Sr2MgBiO6 [Fm-3m]
functional: GGA-PBE
DOS within ~0.2 eV of E_F: 0.598 states/eV per atom
G_Hill: 52.33 GPa
polycrystalline Young's modulus (Hill): 134.5 GPa
C11: 196.7 GPa
C12: 57.90 GPa
C44: 43.26 GPa

Nb3Hf3C2N4 [C2/m], C2/m-type order, 33% pairs of dissimilar atoms
functional: optB88-vdW
DOS within ~0.4 eV of E_F: 0.359 states/eV per atom
total energy minus that of the C2/m configuration in which 50% of pairs are unlike: 3.355 meV/atom

CsCl-type CsF [Pm-3m]
functional: GGA-PBEsol
density: 5.477 g/cc
mean nearest-neighbour (NN) spacing: 3.104 angstrom
a-axis lattice constant: 3.585 angstrom
average distance from the F site to its 8 nearest neighbors: 3.104 angstrom
lab value: CsF (Fm-3m): density 4.6 g/cm³

VRh2As12 [C2/c]
functional: GGA-PBE
maximum site-projected spin moment: 0.000 Bohr magnetons

ordered AlP0.25Sb0.25As0.5 [I-4], +2.4% biaxial (001) strain at constant perpendicular cell length
functional: PBE0
computed energy gap: 2.37 eV

CrPCl, two-dimensional (2D) nanosheet, +3% in-plane uniaxial strain perpendicular to the shortest lattice vector
functional: GGA-PBE
maximum site-projected spin moment: 2.342 Bohr magnetons
total energy per atom referenced to zero strain: 4.566 meV/atom
in-plane uniaxial stress (+ tensile, − compressive): 1.471 N/m

ScYN2 [P4/mmm], uniaxial strain ε = +1.6% along [110]
functional: WC
atomic volume: 13.1 Å³ per atom

PtTaSi2 [Pmn2_1]
functional: GGA-PBEsol
density: 12.34 g/cc
mean nearest-neighbour (NN) spacing: 2.495 angstrom
a-axis lattice constant: 4.365 angstrom
cell parameter along the b axis: 5.364 angstrom
c-axis lattice parameter: 4.968 angstrom
average distance from the Ta site to its 16 nearest neighbors: 2.986 angstrom

Ni2Tl2O3F2 [C2/m]
functional: PBE+U
magnetization M: 0.00 μ_B/atom

LiNa2F3 [P-3m1], biaxially strained by +1% in the (0001) plane
functional: PET-OMAD-S (machine-learned potential)
total energy per atom referenced to zero strain: 0.718 meV/atom
mean in-plane stress σ_∥ (positive = tensile): 1.034 GPa

ScAlN2 [P3m1], +0.75% uniaxial strain along [0001]
functional: r2SCAN meta-GGA
a-axis lattice constant: 3.314 angstrom
c-axis lattice parameter: 5.205 angstrom
density: 3.352 g/cc
mean nearest-neighbour (NN) spacing: 1.940 angstrom
shortest Al nearest-neighbour distance: 1.879 angstrom
distance from aluminum to the furthest atom in its first coordination sphere: 1.980 angstrom

ordered Hf0.5Ti0.5NbN2 [P2/m], +1% [001] uniaxial strain, lateral dimensions fixed
functional: LAK
DOS within ~0.2 eV of E_F: 0.396 states/eV per atom
total energy per atom referenced to zero strain: 1.499 meV/atom
uniaxial normal stress (compression negative): 4.635 GPa